Relaxed structures from a DFT study of interstitial Cu at the threading screw (c-type) dislocation in GaN (P63mc)

They can include metastable forms and reference structures, such as a clean host or a free molecule. Learned potentials proposed many of the starting structures, and made any amorphous part.

The defect in the dipole's cell (CuGa336N336, charge -3), relaxed in r2SCAN:
673
Lattice="17.5781 -19.2567 2.5678 20.6375 19.2567 -2.5087 0 0 10.3674" pbc="T T T"
N 16.975 10.521 -1.357
N 15.391 13.279 -1.429
N 23.316 10.565 -1.292
N 24.894 13.339 -1.28
N 20.151 10.539 -1.248
N 18.568 13.286 -1.212
N 21.729 13.319 -1.162
N 20.128 16.073 -0.959
N 23.293 16.095 -0.988
Ga 13.753 8.688 -0.936
Ga 26.509 8.759 -0.851
Ga 15.35 11.438 -0.827
Ga 15.347 5.942 -0.666
Ga 16.945 8.692 -0.695
Ga 23.329 8.729 -0.651
Ga 24.92 11.49 -0.714
Ga 24.921 5.993 -0.649
Ga 20.141 8.707 -0.597
Ga 18.545 11.44 -0.633
Ga 21.733 11.467 -0.594
Ga 16.953 14.176 -0.611
Ga 18.545 5.957 -0.51
Ga 21.738 5.972 -0.503
Ga 20.132 14.204 -0.47
Ga 23.32 14.226 -0.504
Ga 16.959 3.21 -0.327
Ga 20.151 3.221 -0.275
Ga 23.335 3.239 -0.336
Ga 18.524 16.944 -0.262
N 4.238 3.239 -0.248
Ga 21.705 16.965 -0.227
Ga 12.198 0.467 0.03
Ga 15.387 0.468 -0.002
Ga 18.573 0.47 0.006
Ga 21.749 0.48 0.009
N 7.482 3.227 0.049
N 9.257 0.384 0.236
Ga 2.626 2.288 0.239
N 32.862 3.259 0.151
Ga 17.011 -2.279 0.33
Ga 23.385 -2.267 0.361
Ga 5.82 2.286 0.352
Ga 34.478 2.263 0.433
Ga 13.828 -2.276 0.494
N 9.046 5.943 0.489
Ga 26.563 -2.256 0.56
N 31.245 5.983 0.558
Ga 31.282 2.229 0.705
N 10.617 8.685 0.675
Ga 24.977 -5.03 0.755
N 8.945 -3.135 0.789
N 10.731 3.213 0.79
N 29.613 3.225 0.761
N 29.661 8.745 0.785
N 7.428 -5.91 0.939
Ga 12.245 -5.008 0.928
Ga 10.633 -2.232 0.949
Ga 9.046 2.383 0.855
Ga 7.39 5.025 0.864
Ga 32.889 5.043 0.944
N 12.224 5.935 0.957
N 28.073 5.979 1.001
N 13.796 8.68 1.019
Ga 28.143 -5.044 1.133
N 31.411 -3.197 1.068
Ga 8.981 7.767 1.135
N 26.487 8.742 1.104
N 15.396 11.413 1.126
Ga 10.652 -7.749 1.174
N 24.9 11.502 1.24
N 5.81 -3.157 1.325
N 15.378 5.911 1.29
N 24.914 5.953 1.306
N 16.971 8.671 1.259
N 23.321 8.718 1.303
N 18.571 11.426 1.32
N 17.015 14.139 1.339
Ga 29.743 -7.804 1.414
Ga 9.063 -4.97 1.383
Ga 29.717 -2.296 1.401
N 13.809 3.13 1.435
N 26.522 3.164 1.371
Ga 10.581 5.018 1.377
Ga 29.724 5.031 1.408
N 18.56 5.924 1.444
N 20.15 8.689 1.356
N 21.733 11.473 1.359
N 23.312 14.254 1.45
Ga 7.476 -7.752 1.526
N 34.567 -3.218 1.458
N 21.74 5.94 1.451
Ga 12.164 7.774 1.519
N 20.149 14.224 1.484
Ga 31.335 -5.051 1.637
N 28.234 0.338 1.634
N 16.982 3.16 1.629
N 23.345 3.179 1.621
Ga 28.118 7.817 1.596
Ga 13.758 10.518 1.619
N 7.16 -0.368 1.67
N 20.164 3.175 1.68
Ga 26.524 10.575 1.743
N 18.562 16.978 1.695
N 21.719 17.002 1.727
Ga 5.875 -5.021 1.799
N 4.162 -0.388 1.811
N 32.959 -0.445 1.837
Ga 15.35 7.77 1.826
Ga 15.372 13.233 1.798
Ga 7.397 -2.247 1.898
N 1.027 -0.41 1.855
N 36.091 -0.423 1.908
N 24.967 0.408 1.931
Ga 28.181 2.284 1.867
Ga 13.753 5.018 1.86
Ga 26.543 5.047 1.854
Ga 24.937 7.808 1.874
Ga 16.955 10.51 1.874
Ga 23.34 10.557 1.939
Ga 24.93 13.324 1.949
N 29.501 -0.381 1.954
N 12.251 0.276 1.988
N 15.417 0.391 1.954
N 18.592 0.416 1.961
N 21.776 0.422 1.965
Ga 18.55 7.78 1.993
Ga 21.748 7.794 2.01
Ga 20.153 10.525 1.985
Ga 18.57 13.24 2.024
Ga 32.951 -2.356 2.077
Ga 12.233 2.214 2.055
Ga 16.954 5.035 2.093
Ga 23.349 5.053 2.098
Ga 21.741 13.296 2.068
Ga 4.248 -2.275 2.193
N 2.61 2.352 2.196
Ga 20.153 5.045 2.165
Ga 23.323 16.059 2.24
N 15.405 -16.018 2.337
N 18.607 -16.02 2.264
N 17.019 -2.336 2.284
N 20.208 -2.327 2.257
N 23.403 -2.33 2.321
Ga 8.806 0.35 2.312
Ga 15.386 2.286 2.317
Ga 24.961 2.308 2.282
N 5.793 2.381 2.302
Ga 20.139 16.034 2.27
N 13.841 -2.363 2.445
Ga 18.571 2.298 2.397
Ga 21.763 2.305 2.396
N 34.445 2.34 2.397
N 17.001 -13.283 2.53
N 20.206 -13.285 2.52
N 18.614 -5.069 2.489
N 21.805 -5.068 2.524
N 26.621 -2.385 2.536
N 18.607 -10.546 2.621
N 17.014 -7.806 2.647
N 20.209 -7.808 2.619
N 15.422 -5.077 2.599
Ga 31.355 0.369 2.582
Ga 2.599 0.463 2.595
Ga 5.716 0.477 2.588
N 13.807 -13.263 2.717
N 23.416 -13.298 2.687
N 21.808 -10.552 2.684
N 15.41 -10.536 2.718
N 23.404 -7.814 2.743
N 24.994 -5.075 2.711
Ga 17.007 -0.452 2.704
Ga 26.557 -0.463 2.687
Ga 20.185 -0.446 2.7
Ga 23.37 -0.438 2.716
Ga 34.503 0.435 2.664
Ga 37.658 0.45 2.668
Ga 17.014 -16.974 2.818
N 13.816 -7.804 2.823
Ga 13.847 -0.46 2.765
N 8.951 2.27 2.81
N 31.244 2.264 2.781
N 7.416 5.059 2.817
N 25.005 -10.571 2.903
N 12.234 -5.083 2.88
N 10.679 -2.42 2.909
N 32.84 5.065 2.892
N 12.206 -10.521 2.958
N 26.583 -7.848 3.008
Ga 18.616 -3.199 2.981
Ga 21.798 -3.194 3.004
Ga 4.193 3.211 2.98
Ga 18.603 -14.222 3.077
N 10.612 -7.76 3.131
N 28.158 -5.175 3.083
Ga 15.446 -3.206 3.079
Ga 10.719 -0.531 3.116
N 9.026 7.762 3.093
Ga 15.42 -14.224 3.168
Ga 21.787 -14.225 3.15
Ga 20.197 -11.469 3.248
Ga 17.029 -5.955 3.217
Ga 20.205 -5.953 3.182
Ga 24.98 -3.188 3.156
Ga 17.016 -11.467 3.263
Ga 18.613 -8.711 3.268
Ga 21.79 -8.715 3.321
Ga 23.378 -5.956 3.295
N 9.01 -4.985 3.343
N 29.823 -2.707 3.31
Ga 7.37 3.178 3.264
Ga 32.834 3.168 3.32
N 10.627 4.975 3.337
Ga 13.835 -11.451 3.435
Ga 23.376 -11.48 3.398
Ga 15.434 -8.707 3.369
N 29.784 -7.832 3.369
Ga 13.855 -5.963 3.405
Ga 12.303 -3.231 3.38
N 29.654 5.002 3.368
Ga 24.959 -8.738 3.523
N 7.434 -7.745 3.483
N 12.207 7.747 3.477
N 28.075 7.801 3.549
Ga 12.242 -8.69 3.607
Ga 26.522 -6.011 3.575
N 31.416 -5.131 3.583
Ga 28.103 -3.359 3.629
N 13.794 10.516 3.576
Ga 10.655 -11.453 3.74
Ga 8.978 5.92 3.714
N 26.49 10.572 3.696
Ga 28.147 -8.735 3.843
Ga 10.656 -5.922 3.751
N 5.845 -4.975 3.756
N 27.998 2.242 3.832
N 13.802 4.982 3.817
N 26.476 5.036 3.808
Ga 31.288 5.95 3.786
N 15.383 7.757 3.782
N 24.904 7.801 3.827
N 16.972 10.524 3.828
N 15.384 13.285 3.753
Ga 9.066 -8.682 3.938
N 7.426 -2.169 3.857
Ga 29.524 -0.935 3.861
N 18.561 7.773 3.945
Ga 10.572 8.687 3.904
N 20.149 10.541 3.938
N 23.319 10.56 3.892
N 24.896 13.332 3.903
Ga 29.746 -5.998 3.985
Ga 9.08 -3.156 3.994
N 33.079 -2.474 4.002
N 12.249 2.175 3.998
Ga 10.569 3.139 3.988
Ga 29.691 3.158 4.035
N 16.974 5.009 4.047
N 21.735 7.789 3.962
Ga 29.704 8.731 4.012
N 18.558 13.293 3.978
N 21.727 13.319 4.022
N 4.253 -2.23 4.149
N 20.149 5.024 4.118
N 23.317 5.036 4.05
Ga 7.479 -5.921 4.167
N 24.889 2.277 4.233
Ga 12.156 5.925 4.184
Ga 28.12 5.967 4.214
Ga 13.752 8.689 4.248
N 20.118 16.079 4.225
N 23.29 16.094 4.196
Ga 31.369 -3.313 4.305
N 31.311 -0.403 4.33
N 15.392 2.245 4.27
N 21.737 2.273 4.349
Ga 26.524 8.734 4.328
N 18.568 2.264 4.351
Ga 15.347 11.443 4.356
N 2.639 0.503 4.547
N 5.843 0.535 4.521
Ga 15.347 5.943 4.517
Ga 24.934 5.983 4.534
Ga 16.944 8.694 4.489
Ga 23.335 8.725 4.532
Ga 24.926 11.481 4.468
Ga 5.895 -3.17 4.55
N 26.365 -0.513 4.642
N 34.496 0.482 4.611
N 37.672 0.493 4.623
Ga 26.526 3.246 4.598
Ga 20.142 8.707 4.587
Ga 18.541 11.444 4.554
Ga 21.734 11.466 4.59
Ga 16.937 14.186 4.585
Ga 34.588 -3.342 4.713
N 13.779 -0.509 4.72
N 16.98 -0.49 4.659
N 20.159 -0.484 4.653
N 23.306 -0.485 4.668
Ga 13.748 3.195 4.658
Ga 18.546 5.957 4.673
Ga 21.742 5.971 4.681
Ga 20.128 14.208 4.714
Ga 23.32 14.224 4.679
N 16.999 -16.916 4.777
Ga 27.982 0.493 4.829
Ga 23.338 3.237 4.846
N 18.6 -3.227 4.936
Ga 33.051 -0.732 4.935
Ga 7.501 -0.403 4.909
N 4.234 3.24 4.936
Ga 16.959 3.21 4.856
Ga 20.152 3.221 4.908
Ga 18.508 16.955 4.917
N 18.597 -14.174 5.032
N 15.396 -3.23 5.034
N 21.799 -3.228 4.96
Ga 4.253 -0.446 5.045
Ga 21.699 16.965 4.958
N 15.401 -14.181 5.124
N 21.793 -14.168 5.103
N 20.209 -5.967 5.136
N 24.999 -3.236 5.116
Ga 1.052 -0.461 5.085
Ga 36.086 -0.476 5.138
N 10.461 -0.406 5.096
N 17.002 -11.441 5.216
N 20.202 -11.44 5.201
N 18.607 -8.704 5.221
N 17.006 -5.964 5.17
Ga 12.197 0.466 5.214
Ga 15.385 0.468 5.182
Ga 18.57 0.47 5.19
Ga 21.738 0.481 5.194
Ga 24.878 0.506 5.158
N 7.481 3.229 5.233
N 15.404 -8.698 5.322
N 21.808 -8.711 5.274
N 23.409 -5.975 5.251
N 12.167 -3.2 5.342
N 32.792 3.328 5.301
N 23.402 -11.456 5.352
N 13.802 -11.437 5.388
N 13.797 -5.955 5.361
N 9.257 0.383 5.419
Ga 2.62 2.289 5.423
Ga 18.592 -16.052 5.493
N 25.004 -8.733 5.48
N 26.598 -5.99 5.534
Ga 17.009 -2.281 5.514
Ga 20.195 -2.278 5.486
Ga 23.378 -2.269 5.548
Ga 5.818 2.288 5.536
Ga 15.404 -16.065 5.573
N 12.2 -8.691 5.563
N 28.203 -3.235 5.595
Ga 34.397 2.286 5.618
Ga 20.188 -13.298 5.749
N 10.608 -11.455 5.697
N 10.591 -5.925 5.71
Ga 18.612 -5.032 5.72
Ga 13.827 -2.277 5.678
Ga 26.549 -2.254 5.748
N 9.046 5.949 5.673
N 31.222 6.023 5.746
Ga 17.006 -13.302 5.76
N 28.194 -8.742 5.801
Ga 20.203 -7.789 5.85
Ga 15.428 -5.031 5.829
Ga 21.795 -5.032 5.754
Ga 13.827 -13.3 5.935
Ga 23.372 -13.309 5.915
Ga 15.423 -10.54 5.945
Ga 18.605 -10.544 5.852
Ga 21.789 -10.548 5.914
N 9.021 -8.688 5.893
Ga 17.02 -7.786 5.877
N 29.784 -5.978 5.944
Ga 24.972 -5.032 5.941
Ga 30.771 0.472 5.879
N 10.62 8.697 5.86
Ga 23.385 -7.795 5.974
N 8.944 -3.139 5.973
Ga 9.045 2.385 6.039
N 10.73 3.216 5.973
N 29.453 3.413 5.977
Ga 7.391 5.028 6.048
N 29.65 8.765 5.968
Ga 24.973 -10.566 6.134
Ga 13.834 -7.78 6.053
N 7.429 -5.917 6.122
Ga 12.244 -5.011 6.112
Ga 10.632 -2.234 6.133
Ga 32.893 5.107 6.12
N 12.224 5.94 6.14
Ga 12.238 -10.534 6.184
Ga 26.56 -7.807 6.242
N 31.349 -3.187 6.248
N 28.002 6.06 6.163
N 13.795 8.691 6.203
Ga 28.134 -5.042 6.328
Ga 31.207 2.653 6.294
Ga 8.985 7.774 6.319
N 26.461 8.772 6.281
N 15.392 11.437 6.309
Ga 10.651 -7.757 6.357
N 16.967 8.682 6.443
N 24.89 11.513 6.422
N 5.809 -3.16 6.508
N 15.376 5.915 6.474
N 24.892 5.969 6.488
N 20.141 8.701 6.539
N 23.31 8.727 6.485
N 18.558 11.453 6.505
N 21.725 11.479 6.542
N 16.983 14.211 6.535
Ga 29.738 -7.806 6.597
Ga 9.062 -4.974 6.566
N 13.808 3.132 6.618
N 26.471 3.195 6.552
Ga 10.581 5.021 6.56
Ga 29.645 5.177 6.621
N 18.556 5.929 6.628
N 21.731 5.947 6.634
N 23.306 14.258 6.633
Ga 7.478 -7.76 6.709
N 34.527 -3.204 6.669
Ga 29.673 -2.307 6.659
Ga 12.165 7.78 6.703
N 20.141 14.232 6.666
Ga 31.326 -5.047 6.804
N 28.126 0.368 6.794
N 16.979 3.162 6.812
N 23.328 3.187 6.802
Ga 28.088 7.868 6.782
Ga 13.758 10.53 6.803
N 7.158 -0.37 6.853
N 32.904 -0.431 6.89
N 20.157 3.178 6.863
Ga 26.513 10.595 6.927
N 18.561 16.993 6.868
N 21.715 17.003 6.911
Ga 5.875 -5.024 6.982
N 1.018 -0.408 7.04
N 4.158 -0.389 6.994
N 29.41 -0.352 7.011
Ga 13.752 5.021 7.043
Ga 26.521 5.074 7.041
Ga 15.348 7.776 7.01
Ga 15.365 13.258 6.987
Ga 7.395 -2.249 7.082
N 36.063 -0.406 7.093
N 15.416 0.392 7.137
N 18.591 0.417 7.146
N 24.961 0.419 7.12
Ga 28.124 2.336 7.07
Ga 24.926 7.821 7.057
Ga 16.95 10.522 7.058
Ga 23.332 10.564 7.122
Ga 24.925 13.331 7.133
N 12.25 0.278 7.171
N 21.772 0.425 7.15
Ga 12.232 2.216 7.238
Ga 18.546 7.786 7.176
Ga 21.74 7.802 7.192
Ga 20.142 10.54 7.168
Ga 18.547 13.277 7.204
Ga 32.892 -2.295 7.277
Ga 16.952 5.037 7.277
Ga 20.147 5.048 7.348
Ga 23.338 5.06 7.28
Ga 21.733 13.301 7.251
N 18.594 -16.023 7.449
Ga 4.245 -2.276 7.377
N 20.211 -2.326 7.442
N 2.608 2.352 7.378
Ga 23.32 16.061 7.423
N 15.369 -16.03 7.531
N 17.021 -2.335 7.468
N 23.411 -2.326 7.506
Ga 8.805 0.349 7.495
Ga 15.384 2.287 7.501
Ga 24.94 2.319 7.469
N 5.792 2.38 7.485
Ga 20.128 16.039 7.452
N 13.841 -2.362 7.629
Ga 18.568 2.299 7.581
Ga 21.755 2.308 7.58
N 34.42 2.372 7.579
N 16.997 -13.285 7.714
N 20.204 -13.285 7.704
N 18.617 -5.068 7.673
N 21.812 -5.066 7.708
N 26.642 -2.345 7.728
N 18.607 -10.546 7.805
N 17.017 -7.803 7.829
N 20.212 -7.807 7.803
N 15.424 -5.075 7.782
Ga 34.447 0.441 7.843
Ga 2.595 0.462 7.777
Ga 5.714 0.476 7.771
N 23.417 -13.293 7.872
N 13.81 -13.24 7.889
N 15.414 -10.529 7.898
N 21.811 -10.549 7.868
N 23.411 -7.806 7.928
N 25.008 -5.06 7.895
Ga 13.846 -0.458 7.948
Ga 17.007 -0.451 7.888
Ga 20.184 -0.445 7.884
Ga 23.369 -0.434 7.899
Ga 26.559 -0.435 7.896
Ga 37.645 0.454 7.853
Ga 16.995 -16.973 8.003
N 13.818 -7.8 8.006
N 8.951 2.27 7.993
N 7.417 5.059 8.001
N 25.011 -10.556 8.089
N 12.206 -10.508 8.14
N 12.234 -5.081 8.064
N 10.679 -2.418 8.092
Cu 31.831 0.793 8.058
N 32.877 5.172 8.073
N 26.602 -7.806 8.197
Ga 18.619 -3.198 8.164
Ga 21.805 -3.191 8.187
N 31.183 2.707 8.191
Ga 4.193 3.211 8.163
Ga 15.41 -14.221 8.35
Ga 18.6 -14.222 8.26
Ga 21.787 -14.223 8.334
N 10.611 -7.753 8.313
N 28.208 -5.054 8.287
Ga 15.447 -3.204 8.262
Ga 25.004 -3.174 8.337
Ga 10.718 -0.529 8.299
N 9.028 7.764 8.277
Ga 17.015 -11.467 8.446
Ga 20.199 -11.468 8.432
Ga 17.032 -5.952 8.399
Ga 20.21 -5.951 8.365
Ga 7.37 3.177 8.447
Ga 18.615 -8.71 8.452
Ga 21.796 -8.71 8.504
Ga 23.391 -5.947 8.479
N 9.009 -4.982 8.526
N 10.628 4.976 8.52
Ga 23.381 -11.473 8.582
Ga 13.839 -11.432 8.617
Ga 15.437 -8.701 8.551
N 29.788 -7.805 8.554
Ga 13.856 -5.959 8.588
Ga 12.304 -3.228 8.563
N 29.94 -2.405 8.616
Ga 32.904 3.312 8.579
N 29.595 5.16 8.568
Ga 24.974 -8.717 8.706
N 7.429 -7.736 8.666
N 12.208 7.748 8.66
N 28.052 7.854 8.737
Ga 12.243 -8.68 8.79
Ga 26.564 -5.953 8.755
N 31.418 -5.077 8.759
Ga 28.214 -3.206 8.841
N 13.797 10.516 8.758
Ga 10.651 -11.419 8.927
Ga 10.656 -5.916 8.934
N 5.841 -4.972 8.94
Ga 8.979 5.92 8.898
N 26.481 10.592 8.882
Ga 28.153 -8.72 9.028
N 7.425 -2.168 9.04
Ga 29.894 -0.489 9.036
N 27.985 2.306 9.009
N 13.802 4.983 9.001
N 26.462 5.066 8.997
Ga 31.29 5.991 8.966
N 15.383 7.756 8.965
N 24.896 7.814 9.012
Ga 9.062 -8.666 9.122
N 18.56 7.772 9.129
N 21.732 7.79 9.145
Ga 10.573 8.689 9.087
Ga 29.757 -5.967 9.17
Ga 9.081 -3.153 9.177
N 33.007 -2.249 9.227
N 12.25 2.175 9.181
Ga 10.57 3.139 9.172
Ga 29.634 3.313 9.179
N 16.974 5.008 9.231
N 23.311 5.039 9.234
Ga 29.7 8.75 9.196
N 4.252 -2.23 9.332
N 20.147 5.024 9.301
Ga 7.477 -5.914 9.351
N 24.885 2.284 9.421
Ga 12.156 5.925 9.368
Ga 28.085 6.032 9.415
Ga 31.399 -3.276 9.504
N 15.393 2.245 9.454
N 18.568 2.263 9.534
N 21.737 2.274 9.533
Ga 5.894 -3.168 9.734
N 2.643 0.502 9.729
N 5.844 0.535 9.704
N 16.983 -0.489 9.842
N 20.165 -0.482 9.838
N 34.527 0.493 9.813
N 37.683 0.496 9.806
Ga 13.748 3.195 9.842
Ga 26.517 3.26 9.777
Ga 34.531 -3.233 9.878
N 13.78 -0.508 9.903
N 23.324 -0.481 9.851
N 26.424 -0.489 9.856
N 16.996 -16.912 9.959
Ga 28.077 0.484 10.018
N 31.336 0.495 9.997
N 18.603 -3.224 10.119
N 21.805 -3.225 10.143
Ga 7.503 -0.402 10.092
N 18.6 -14.173 10.214
N 15.397 -3.228 10.217
Ga 32.909 -0.485 10.237
Ga 4.255 -0.447 10.228
N 15.406 -14.167 10.305
N 21.794 -14.168 10.287
N 20.211 -5.965 10.319
N 25.01 -3.231 10.297
Ga 1.056 -0.461 10.267
Ga 36.093 -0.478 10.315
N 10.462 -0.405 10.28
Ga 24.904 0.508 10.338
N 17.007 -11.435 10.399
N 20.205 -11.439 10.385
N 18.61 -8.701 10.404
N 17.01 -5.959 10.353
N 23.414 -5.972 10.434
N 23.404 -11.455 10.535
N 15.411 -8.684 10.504
N 21.811 -8.709 10.457
N 13.799 -5.949 10.544
N 12.167 -3.197 10.525
N 13.818 -11.399 10.57
Ga 15.406 -16.056 10.745
Ga 18.592 -16.051 10.676
N 12.202 -8.676 10.746
N 25.008 -8.729 10.661
N 26.609 -5.981 10.71
Ga 20.199 -2.277 10.669
N 28.236 -3.214 10.783
Ga 17.013 -13.297 10.943
Ga 20.191 -13.297 10.933
N 10.609 -11.416 10.882
N 10.591 -5.918 10.893
Ga 18.615 -5.029 10.903
Ga 21.798 -5.03 10.937
Ga 18.609 -10.541 11.035
N 28.199 -8.738 10.984
Ga 20.205 -7.787 11.033
Ga 15.43 -5.028 11.013
Ga 23.373 -13.308 11.098
Ga 13.86 -13.248 11.129
Ga 15.437 -10.521 11.132
Ga 21.791 -10.547 11.097
N 9.019 -8.671 11.078
Ga 17.025 -7.779 11.061
N 29.8 -5.972 11.127
Ga 13.838 -7.772 11.237
Ga 23.388 -7.793 11.156
Ga 24.975 -10.565 11.316
Ga 12.245 -10.515 11.37
Ga 26.562 -7.804 11.421
